Simulation summary

Compound & Case & Functional & Remark & ¹¹⁵In quadrupole coupling C_Q (eQV_zz/h) [MHz] \\
\hline
amorphous InGaZnO4 (cooled at 3 K/ps) & In atom (bonded to 5 O at 2.07 to 2.21 Å), defect-free, quenched sample 3 & r2SCAN with semicore states & such values missed their lab check, which had only other elements; a learned potential made the glass & 243 \\